TeAsCl (P6_3mc, No. 186), uniaxial strain ε = +1.2% along [1-100] / r2SCAN+D3(BJ) / calculated min. direct gap: 1.261 eV
BaSrHgSb2 (Cmc2_1, No. 36) / MS-B86bl / ΔE_f: -0.90 eV/atom